DFT results

one N atom on free-standing pristine monolayer 1H-WS2, where it lands by r2SCAN+rVV10 => distance from the midplane of the sheet 3.06 Å, partial charge on N (Bader) -0.95 e, magnetic moment in the PAW sphere of N 0.53 μB, shortest distance between the guest N and the S atoms of the sheet 1.53 Å, displacement of the most displaced sheet atom 0.06 Å, total magnetization 1 μ_B
one Cr atom on free-standing pristine monolayer GaS, at its deepest site by r2SCAN+rVV10 => distance from the sheet's mid-plane 0.00 Å, atoms-in-molecules (AIM) charge on Cr 0.65 e, local magnetic moment on the Cr atom from Hirshfeld partitioning 3.24 μ_B, total magnetisation 4 μ_B, minimum Cr–Ga separation 2.39 Å, minimum Cr–S separation 2.41 Å